Crystal	Symmetry	Functional	Permittivity at 633 nm (ε1)	Permittivity at 633 nm (ε2)
Y2Sc2Ge2O	I4/mmm	r²SCAN	8.2	14
Ba4Mg	I4/mmm	r²SCAN	-4.0	9.1
TiNiRuPt	Pmmm	r²SCAN	9.7	45
CaAg10In2	Fmmm	r²SCAN	-19	9.8
Ca2YZn	P4mm	r²SCAN	-10	11
Mg2Pd8Sn	C2/m	r²SCAN	-7.5	18
Pt3CuZn2	P4/mmm	r²SCAN	-4.4	17
4H-BaRhO3	P63/mmc	r²SCAN	6.2	2.5
RhZn2	I41/amd	r²SCAN	-3.7	14
Sc6ZnAs2	P-62m	r²SCAN	-1.1	16
Zr3Cu2Al7	R-3m	r²SCAN	4.3	26
NiRhPt	Cmcm	r²SCAN	-19	26